First-principles data

Calculations on the tetragonal ordered W0.75Mo0.25(100) surface in P4/nmm (film thickness 4.7 Å) with EAM (force field) yield a surface energy γ of 2.86 J m⁻².

Calculations on Ni2Se3 in R-3c with DFT (PBEsol) yield an elastic stiffness coefficient c33 of 113.1 GPa, an elastic stiffness coefficient c44 of 36.37 GPa, a Poisson's ratio νH in the Hill approximation of 0.365, a longitudinal sound speed in the polycrystalline material of 4.721 km/s, a transverse elastic wave velocity in the polycrystal of 2.176 km/s and a Debye temperature from elastic wave velocities of 285.4 K.

Calculations on trigonal NbWSi2C4 in P3m1 with DFT (PBEsol) yield a bulk modulus B of 222 GPa.

With r²SCAN+SOC, we obtain for a Ga atom occupying a Si lattice site (GaSi) in orthorhombic Mo4C3Si in Pmm2 (1 in every 4 substituted) (remark: doubtful: it includes the strain energy of another functional's geometry) an energy of substitution of 1.51 eV.

With HISS, we obtain for monoclinic YHOSe in P2_1/m a calculated minimum direct band gap of 4.190 eV.

Calculations on a Br atom occupying a S lattice site (BrS) (site 2 of 2) in monoclinic Y4CSeS2 in P2/m (1 in every 8 substituted) with DFT (r2SCAN) yield an energy of substitution of 1.13 eV.

Calculations on the (110) surface of TiNi2Cu in P4/mmm (10.7 Å film) with DFT (r2SCAN) yield a surface energy γ of 1.85 J m⁻².

With EAM (force field), we obtain for Al4Ni in C2/m a mean atomic volume of 15.2 Å^3/atom.

With DFT (LDA), we obtain for a Fe atom occupying a Ga lattice site (FeGa) in NaCl-type GaTe (1 in every 27 substituted) (remark: doubtful: it includes the strain energy of another functional's geometry) an energy of substitution of 0.31 eV.

With TASK, we obtain for the tetragonal ordered Ga0.2Al0.8N(100) surface in I-4 (film thickness 3.5 Å) an electron affinity of 3.69 eV.

Calculations on a (110) slab of MnCo2Al (approximately 10 Å thick, with Zn on the outermost Al sites) with hybrid DFT (HSE06) yield a N(E) within ~0.2 eV of EF of 0.370 states/eV per atom, a spin polarization around the Fermi energy of -30.21 % and a maximum local spin moment of 3.838 μ_B.

Calculations on the orthorhombic Ca2CdAsSb(100) surface in Cmc2_1 (film thickness 8.8 Å) with HSEsol yield a calculated Eg of 1.07 eV.

Calculations on a (0001) film of AuCu2Sn4 (about 9 Å thick (on the ordered crystal's own axes)) with hybrid DFT (HSE06) (remark: doubtful) yield a WF of 4.42 eV.

With hybrid DFT (HSE06), we obtain for an Au atom occupying a Nb lattice site (AuNb) in monoclinic NbTe4 in C2/c (1 in every 6 substituted) a calculated energy separation between the highest filled and lowest empty states of 0.000 eV.

With DFT (r2SCAN), we obtain for tetragonal ordered Hf0.5Ti0.5N in I4_1/amd a cell parameter a of 4.400 Å and a unit cell dimension c of 8.785 Å.

Calculations on the (100) surface of GaAl2PSb2 in Imm2 (6.3 Å film) with vdW-DF2 yield a calculated Eg of 0.48 eV.

With DFT (r2SCAN), we obtain for Na substituting for Ca in CaGeO3 perovskite in Pnma (1 in 8) an energy of substitution of 5.22 eV.

Calculations on monoclinic Pd3Ag2Sn in P2/m with DFT (PBEsol) yield a mean atomic volume of 16.1 Å^3/atom.

Calculations on a neutral vacant Cd site (VCd) in rhombohedral Cd3Sn3WO12 in R3 (calculated in a cell of 38 atoms) with hybrid DFT (HSE06) yield a calculated largest Eg near the Fermi energy of 2.102 eV, a calculated energy separation between the highest filled and lowest empty states of 2.102 eV, a total spin moment ms of the cell of 2 μ_B and a maximum local spin moment of 0.825 μ_B.

With DFT (PBEsol), we obtain for rhombohedral La2RhSe in R-3m a formation energy from the elements of -1.26 eV/atom.

With DFT (r2SCAN), we obtain for monoclinic In8N2As4BiSb in Cm a ρ of 6.106 g/cc, an average nearest-neighbor distance of 2.501 Å, a cell parameter a of 29.23 Å, a b lattice parameter of 4.185 Å, a unit cell dimension c of 7.235 Å and a β (conventional cell) of 104.3 deg.

With DFT (r2SCAN), we obtain for tetragonal Co2PtNi in I4/mmm a net magnetization of 1.26 μB per atom.

With OFR2, we obtain for a Re atom occupying a Si lattice site (ReSi) in β1-Ni3Si (25% Re doping) a N(E) within ~0.4 eV of EF of 0.803 states/eV per atom.

Calculations on trigonal InAlPSb in P3m1 with mBEEF (remark: doubtful: it includes the strain energy of another functional's geometry) yield a formation energy from the elements of -0.28 eV/atom.